Relaxed structures from a DFT study of B on Si's site at the C core of the 90° Shockley partial in SiC (F-43m)

They can include metastable forms and reference structures, such as a clean host or a free molecule. Learned potentials proposed many of the starting structures, and made any amorphous part.

The defect in the dipole's cell (BC288Si287, net moment 1 μB), relaxed in r2SCAN:
576
Lattice="15.0888 -15.1411 0.0158 16.9147 15.1411 -0.0209 0 0 12.3218" pbc="T T T"
Si 17.457 -12.284 0.012
C 12.055 -10.413 0.011
Si 13.838 -9.777 0.01
C 8.444 -7.879 0.018
C 13.827 -7.881 0.006
Si 15.613 -7.252 0.005
C 15.653 -5.361 0.004
C 20.934 -5.377 0.003
Si 22.705 -4.784 0.016
Si 6.6 -4.694 0.012
C 22.761 -2.894 0.021
C 6.523 -2.803 0.006
Si 2.87 -2.195 0.011
Si 14.038 -2.197 0.002
C 2.611 -0.307 0.033
C 14.293 -0.314 0.004
Si 0.806 0.322 0.005
Si 6.048 0.362 0.017
C 16.276 2.212 -0.001
C 27.267 2.157 0.009
Si 18.077 2.845 -0.003
Si 29.043 2.83 -0.004
Si 12.823 2.897 -0.001
C 18.152 4.735 0.001
C 23.547 4.687 0.033
C 12.867 4.763 0.004
Si 25.352 5.333 0.007
Si 14.629 5.378 0.002
Si 19.948 5.358 0.007
C 9.34 7.241 -0.007
C 14.635 7.255 0.003
C 19.965 7.256 0.003
Si 11.1 7.857 0.009
Si 16.399 7.889 -0.001
Si 21.755 7.89 0.008
C 11.074 9.728 0.028
C 16.361 9.776 -0.006
C 21.73 9.791 -0.003
Si 12.821 10.361 -0.006
Si 18.125 10.41 -0.008
C 18.026 12.299 -0.015
Si 24.523 -2.325 0.109
Si 10.913 0.5 0.138
Si 23.538 2.763 0.075
C 25.07 -0.499 0.628
Si 8.812 0.505 1.165
C 26.594 -0.493 1.327
C 9.411 -2.732 1.449
C 13.05 -12.935 1.549
C 14.738 -10.405 1.549
C 20.031 -10.367 1.53
Si 16.507 -9.771 1.547
C 11.132 -7.885 1.547
C 16.494 -7.883 1.545
C 21.777 -7.882 1.535
Si 12.933 -7.252 1.548
Si 23.547 -7.293 1.546
Si 18.265 -7.249 1.543
C 12.971 -5.351 1.547
C 18.298 -5.367 1.542
C 7.551 -5.296 1.548
Si 20.073 -4.751 1.543
Si 9.369 -4.66 1.508
Si 14.778 -4.729 1.545
C 20.158 -2.867 1.538
C 14.888 -2.836 1.546
Si 26.959 -2.331 1.547
Si 11.341 -2.151 1.527
Si 16.707 -2.203 1.536
C 22.169 -0.379 1.494
C 16.933 -0.317 1.529
Si 18.753 0.313 1.504
Si 30.167 0.311 1.513
C 3.259 2.229 1.534
C 13.647 2.219 1.54
C 18.957 2.201 1.531
C 8.447 2.319 1.465
Si 20.791 2.81 1.54
Si 4.981 2.904 1.516
Si 10.199 2.946 1.523
Si 15.424 2.85 1.541
C 15.495 4.737 1.541
C 20.845 4.713 1.546
C 26.244 4.667 1.542
C 10.219 4.795 1.536
Si 6.697 5.402 1.506
Si 11.987 5.383 1.54
Si 17.274 5.37 1.541
C 11.986 7.248 1.548
C 17.289 7.261 1.54
Si 13.745 7.876 1.541
Si 19.07 7.893 1.541
C 13.707 9.753 1.54
C 19.039 9.789 1.536
Si 15.457 10.397 1.532
Si 20.819 10.432 1.536
C 15.356 12.282 1.516
Si 17.099 12.931 1.52
C 16.881 14.822 1.519
Si 14.813 -12.295 1.552
Si 11.132 -9.803 1.553
Si 7.546 -7.229 1.561
C 23.543 -5.445 1.553
Si 25.29 -4.835 1.613
C 3.821 -2.812 1.556
Si 21.932 -2.27 1.552
Si 5.608 -2.144 1.568
C 5.333 -0.257 1.613
C 11.756 -0.3 1.589
Si 3.477 0.344 1.564
Si 13.5 0.328 1.559
Si 26.268 2.728 1.557
Si 22.653 5.332 1.572
C 22.667 7.255 1.551
C 25.259 -2.993 1.682
C 24.381 2.107 1.662
Si 23.917 0.231 1.881
C 9.09 -0.276 2.893
Si 8.601 -2.104 3.021
C 29.272 -0.336 3.015
Si 21.339 0.269 3.026
Si 27.397 0.262 2.974
Si 7.577 2.947 3.014
C 7.579 4.801 3.041
C 15.713 -12.926 3.09
Si 17.463 -12.286 3.093
C 12.05 -10.422 3.09
C 17.395 -10.402 3.087
Si 13.834 -9.782 3.088
Si 19.15 -9.76 3.08
C 8.443 -7.883 3.098
C 13.826 -7.887 3.086
C 19.133 -7.888 3.082
Si 15.611 -7.256 3.085
Si 20.897 -7.274 3.078
Si 10.238 -7.23 3.085
C 15.651 -5.365 3.084
C 20.906 -5.416 3.083
C 10.26 -5.302 3.071
Si 22.672 -4.846 3.088
Si 12.085 -4.704 3.087
Si 17.437 -4.735 3.082
Si 6.652 -4.636 3.094
C 22.679 -3.02 3.087
C 27.84 -2.904 3.099
C 12.17 -2.805 3.096
C 17.542 -2.847 3.08
C 6.645 -2.668 3.092
Si 2.861 -2.197 3.088
Si 14.031 -2.191 3.09
Si 19.332 -2.223 3.077
C 2.619 -0.306 3.087
C 14.296 -0.308 3.112
C 19.546 -0.334 3.059
Si 0.818 0.323 3.071
Si 10.863 0.346 3.091
Si 16.103 0.323 3.088
C 11.014 2.236 3.058
C 16.284 2.212 3.079
C 21.656 2.157 3.101
C 27.24 2.162 3.07
C 5.821 2.351 3.068
Si 18.085 2.842 3.076
Si 29.03 2.818 3.064
Si 12.788 2.854 3.074
C 12.845 4.735 3.079
C 18.158 4.737 3.079
C 23.546 4.681 3.133
Si 25.352 5.328 3.09
Si 9.342 5.398 3.071
Si 14.617 5.364 3.079
Si 19.955 5.361 3.085
C 14.627 7.246 3.08
C 9.338 7.251 3.078
C 19.976 7.266 3.081
Si 11.106 7.848 3.095
Si 16.394 7.884 3.078
Si 21.771 7.907 3.087
C 11.088 9.7 3.118
C 16.355 9.772 3.073
C 21.762 9.831 3.076
Si 12.824 10.359 3.088
Si 18.12 10.408 3.072
C 18.017 12.297 3.063
Si 14.457 12.916 3.055
Si 6.011 0.501 3.215
Si 23.531 2.756 3.193
Si 24.359 -2.349 3.26
C 23.843 -0.515 3.739
Si 8.104 0.51 4.25
C 22.304 -0.503 4.411
C 8.436 2.32 4.549
C 13.036 -12.939 4.625
Si 14.806 -12.301 4.629
C 14.734 -10.41 4.629
C 20.029 -10.364 4.63
Si 11.149 -9.782 4.631
Si 16.504 -9.774 4.627
C 11.142 -7.873 4.624
C 16.49 -7.887 4.626
C 21.778 -7.882 4.619
Si 18.261 -7.255 4.622
Si 23.547 -7.286 4.634
Si 7.544 -7.232 4.638
Si 12.938 -7.248 4.626
C 12.976 -5.352 4.622
C 18.292 -5.375 4.623
C 23.546 -5.432 4.64
C 7.55 -5.3 4.633
Si 20.065 -4.767 4.622
Si 9.366 -4.663 4.623
Si 14.781 -4.729 4.624
C 20.143 -2.893 4.622
C 3.803 -2.831 4.623
C 14.894 -2.841 4.625
C 9.404 -2.734 4.619
Si 21.913 -2.331 4.612
Si 26.954 -2.277 4.636
Si 16.709 -2.204 4.624
Si 5.572 -2.145 4.628
C 26.726 -0.385 4.56
C 16.94 -0.318 4.622
Si 3.415 0.335 4.647
Si 13.434 0.339 4.647
Si 18.743 0.315 4.606
Si 30.148 0.308 4.574
C 3.252 2.229 4.622
C 13.634 2.221 4.619
C 18.947 2.205 4.619
Si 15.42 2.847 4.616
Si 20.774 2.82 4.626
Si 26.336 2.802 4.644
Si 4.977 2.909 4.62
Si 10.193 2.9 4.596
C 15.491 4.736 4.619
C 20.838 4.721 4.63
C 26.278 4.709 4.625
C 10.215 4.765 4.606
Si 6.698 5.399 4.592
Si 11.983 5.367 4.621
Si 17.272 5.367 4.619
C 11.987 7.232 4.63
C 17.287 7.257 4.618
C 22.664 7.259 4.632
Si 13.746 7.866 4.622
Si 19.068 7.889 4.62
C 13.714 9.741 4.622
C 19.034 9.782 4.612
Si 15.459 10.397 4.613
Si 20.813 10.423 4.614
C 15.36 12.286 4.603
Si 17.102 12.932 4.602
C 16.884 14.824 4.586
Si 25.301 -4.83 4.675
C 25.275 -2.979 4.744
Si 11.298 -2.154 4.651
C 5.16 -0.282 4.682
C 11.574 -0.27 4.694
Si 22.647 5.34 4.653
C 24.555 2.136 4.751
Si 24.98 0.248 4.974
C 7.823 -0.284 5.96
Si 8.319 -2.138 6.093
C 19.637 -0.336 6.107
C 29.355 -0.342 6.13
Si 21.516 0.258 6.059
Si 27.561 0.254 6.093
C 21.688 2.157 6.144
C 5.872 2.256 6.144
Si 7.586 2.933 6.101
C 7.578 4.788 6.127
Si 9.344 5.383 6.145
C 18.026 12.299 6.145
Si 14.459 12.905 6.147
C 15.707 -12.926 6.172
Si 17.457 -12.285 6.173
C 12.054 -10.416 6.173
C 17.395 -10.397 6.168
Si 13.837 -9.778 6.171
Si 19.148 -9.743 6.162
C 8.443 -7.881 6.179
C 13.826 -7.882 6.168
C 19.139 -7.869 6.162
Si 15.612 -7.253 6.167
Si 20.908 -7.255 6.16
Si 10.242 -7.24 6.165
C 15.652 -5.362 6.167
C 20.932 -5.382 6.165
C 10.274 -5.327 6.151
Si 22.704 -4.791 6.18
Si 6.6 -4.694 6.172
Si 12.094 -4.715 6.162
Si 17.441 -4.732 6.165
C 22.758 -2.906 6.182
C 27.83 -2.921 6.176
C 6.523 -2.803 6.167
C 12.198 -2.823 6.161
C 17.555 -2.843 6.167
Si 2.871 -2.195 6.172
Si 14.038 -2.197 6.163
Si 19.359 -2.22 6.162
C 2.612 -0.308 6.194
C 14.292 -0.313 6.163
Si 0.806 0.322 6.166
Si 16.09 0.324 6.151
Si 6.048 0.361 6.178
C 16.275 2.213 6.158
C 27.265 2.152 6.174
C 11.07 2.344 6.152
Si 18.076 2.845 6.155
Si 23.543 2.75 6.236
Si 29.041 2.827 6.158
Si 12.822 2.897 6.159
C 18.151 4.736 6.161
C 23.549 4.68 6.195
C 12.866 4.762 6.163
Si 25.351 5.33 6.169
Si 14.628 5.377 6.161
Si 19.948 5.358 6.166
C 9.341 7.237 6.154
C 14.635 7.254 6.162
C 19.965 7.256 6.163
Si 11.106 7.841 6.172
Si 16.399 7.889 6.158
Si 21.755 7.889 6.168
C 11.087 9.701 6.192
C 16.361 9.775 6.154
C 21.73 9.791 6.157
Si 12.827 10.351 6.161
Si 18.125 10.41 6.153
Si 10.912 0.499 6.298
Si 24.523 -2.35 6.364
C 25.05 -0.523 6.803
Si 8.812 0.504 7.326
C 26.585 -0.509 7.491
C 9.411 -2.732 7.609
C 8.447 2.318 7.626
C 13.052 -12.935 7.71
Si 14.814 -12.295 7.712
C 14.74 -10.405 7.71
C 20.031 -10.366 7.691
Si 11.131 -9.804 7.715
Si 16.508 -9.769 7.708
C 11.132 -7.886 7.709
C 16.496 -7.882 7.706
C 21.777 -7.883 7.697
Si 12.933 -7.253 7.709
Si 23.547 -7.3 7.707
Si 7.545 -7.229 7.721
Si 18.268 -7.247 7.704
C 23.548 -5.455 7.713
C 12.971 -5.351 7.709
C 18.304 -5.365 7.705
C 7.55 -5.296 7.709
Si 9.369 -4.66 7.669
Si 14.778 -4.728 7.707
Si 20.081 -4.746 7.705
C 20.189 -2.865 7.714
C 3.822 -2.812 7.716
C 14.886 -2.835 7.709
Si 21.98 -2.273 7.731
Si 26.943 -2.349 7.738
Si 11.34 -2.151 7.687
Si 16.705 -2.202 7.702
Si 5.608 -2.144 7.729
C 22.167 -0.383 7.666
C 11.756 -0.3 7.75
C 16.932 -0.316 7.686
Si 3.478 0.344 7.725
Si 13.499 0.328 7.719
Si 18.753 0.314 7.657
Si 30.168 0.311 7.676
C 3.259 2.229 7.694
C 13.646 2.219 7.701
C 18.956 2.203 7.689
Si 26.266 2.724 7.719
Si 20.79 2.811 7.696
Si 4.981 2.904 7.677
Si 10.199 2.944 7.684
Si 15.423 2.85 7.7
C 15.494 4.737 7.702
C 20.844 4.714 7.704
C 26.243 4.665 7.703
C 10.219 4.792 7.697
Si 22.653 5.33 7.731
Si 6.696 5.401 7.668
Si 11.989 5.376 7.702
Si 17.273 5.37 7.701
C 11.99 7.237 7.711
C 17.289 7.261 7.7
C 22.667 7.254 7.711
Si 13.748 7.87 7.704
Si 19.069 7.893 7.701
C 13.714 9.746 7.704
C 19.039 9.789 7.696
Si 15.461 10.395 7.695
Si 20.819 10.432 7.696
C 15.368 12.28 7.684
Si 17.105 12.931 7.684
C 16.883 14.822 7.681
Si 25.304 -4.87 7.768
C 5.334 -0.257 7.774
C 24.382 2.095 7.829
C 25.239 -3.035 7.933
Si 23.903 0.205 8.075
C 9.091 -0.277 9.054
Si 27.391 0.262 9.128
C 17.398 -10.398 9.248
Si 13.836 -9.781 9.249
Si 19.154 -9.755 9.241
C 13.828 -7.885 9.247
C 19.142 -7.879 9.243
Si 15.613 -7.253 9.246
Si 20.908 -7.263 9.239
Si 10.238 -7.229 9.246
C 15.654 -5.363 9.245
C 20.928 -5.395 9.243
C 10.259 -5.301 9.232
Si 22.7 -4.826 9.248
Si 12.084 -4.703 9.248
Si 17.442 -4.731 9.243
C 22.86 -2.966 9.246
C 17.55 -2.844 9.241
Si 2.864 -2.197 9.25
Si 19.345 -2.219 9.238
Si 8.601 -2.104 9.182
C 2.621 -0.306 9.249
C 19.53 -0.33 9.216
C 29.271 -0.336 9.176
Si 0.82 0.324 9.232
Si 16.102 0.325 9.246
Si 21.308 0.281 9.176
C 11.014 2.236 9.22
C 16.283 2.213 9.239
C 27.243 2.164 9.23
C 5.821 2.352 9.229
Si 18.083 2.843 9.235
Si 29.032 2.82 9.223
Si 7.577 2.946 9.175
Si 12.789 2.853 9.236
C 12.846 4.733 9.243
C 18.157 4.737 9.239
C 7.579 4.801 9.202
Si 25.351 5.33 9.249
Si 9.342 5.396 9.233
Si 14.617 5.362 9.242
Si 19.955 5.361 9.244
C 9.339 7.249 9.24
C 14.628 7.244 9.243
C 19.976 7.267 9.241
Si 16.395 7.883 9.24
Si 21.771 7.907 9.247
C 16.358 9.77 9.236
C 21.762 9.831 9.237
Si 18.122 10.408 9.234
C 18.022 12.297 9.225
Si 14.462 12.916 9.215
C 15.715 -12.924 9.251
Si 17.465 -12.284 9.254
C 12.052 -10.421 9.251
C 8.443 -7.882 9.258
Si 6.652 -4.636 9.255
C 27.853 -2.91 9.26
C 12.168 -2.805 9.257
B 24.435 -2.787 9.32
C 6.645 -2.668 9.253
Si 14.029 -2.19 9.251
C 14.295 -0.307 9.272
Si 10.863 0.346 9.252
C 21.647 2.166 9.258
Si 23.528 2.756 9.35
C 23.545 4.683 9.292
Si 11.111 7.836 9.259
C 11.097 9.682 9.28
Si 12.828 10.352 9.25
Si 6.011 0.501 9.376
C 23.684 -0.261 10.039
Si 8.104 0.51 10.411
C 22.269 -0.441 10.593
C 25.208 -2.938 10.741
Si 21.99 -2.314 10.749
Si 26.917 -2.274 10.748
C 26.715 -0.379 10.712
Si 30.149 0.31 10.732
C 8.437 2.32 10.71
C 16.885 14.825 10.746
C 13.038 -12.937 10.785
Si 14.808 -12.299 10.79
C 14.737 -10.407 10.79
C 20.03 -10.362 10.791
Si 11.152 -9.777 10.792
Si 16.507 -9.771 10.788
C 11.143 -7.87 10.785
C 16.495 -7.883 10.786
C 21.78 -7.879 10.78
Si 23.549 -7.285 10.795
Si 7.544 -7.23 10.799
Si 12.939 -7.246 10.786
Si 18.267 -7.248 10.783
C 12.977 -5.35 10.783
C 18.303 -5.367 10.782
C 23.548 -5.433 10.801
C 7.55 -5.299 10.794
Si 20.081 -4.751 10.78
Si 25.297 -4.819 10.817
Si 9.366 -4.662 10.784
Si 14.782 -4.728 10.784
C 20.192 -2.875 10.766
C 3.804 -2.831 10.785
C 14.893 -2.839 10.784
C 9.404 -2.734 10.78
Si 11.297 -2.154 10.812
Si 16.707 -2.203 10.78
Si 5.573 -2.144 10.79
C 5.161 -0.282 10.843
C 16.935 -0.317 10.783
Si 3.416 0.336 10.808
Si 13.435 0.339 10.808
Si 18.734 0.319 10.767
C 3.253 2.23 10.783
C 13.635 2.221 10.781
C 18.944 2.208 10.78
Si 15.421 2.847 10.778
Si 20.769 2.825 10.785
Si 26.345 2.814 10.8
Si 4.977 2.91 10.781
Si 10.193 2.9 10.758
C 15.492 4.735 10.781
C 20.837 4.724 10.79
C 26.282 4.717 10.785
C 10.215 4.765 10.768
Si 22.646 5.343 10.812
Si 6.699 5.401 10.753
Si 11.983 5.367 10.786
Si 17.273 5.366 10.78
C 11.988 7.232 10.796
C 17.288 7.257 10.78
C 22.664 7.261 10.792
Si 13.747 7.866 10.785
Si 19.068 7.888 10.781
C 13.715 9.739 10.785
C 19.035 9.781 10.774
Si 15.46 10.396 10.774
Si 20.814 10.423 10.775
C 15.365 12.286 10.761
Si 17.105 12.932 10.763
C 11.575 -0.269 10.855
C 24.563 2.163 10.913
Si 25.002 0.272 11.18
C 7.824 -0.284 12.122
Si 21.476 0.27 12.232
Si 27.566 0.26 12.246
C 15.707 -12.926 12.333
C 17.396 -10.396 12.329
Si 19.149 -9.741 12.323
C 19.14 -7.867 12.324
Si 20.909 -7.252 12.321
Si 10.243 -7.239 12.326
C 10.274 -5.327 12.312
Si 12.094 -4.714 12.323
Si 17.443 -4.731 12.322
C 27.813 -2.911 12.304
C 12.199 -2.823 12.322
C 17.557 -2.842 12.316
Si 19.362 -2.217 12.304
Si 8.319 -2.137 12.254
C 19.62 -0.332 12.271
C 29.356 -0.339 12.286
Si 16.09 0.324 12.314
C 21.682 2.165 12.305
C 5.873 2.257 12.305
C 11.07 2.345 12.314
Si 7.587 2.934 12.262
C 7.578 4.79 12.287
Si 9.344 5.386 12.307
Si 14.45 12.908 12.293
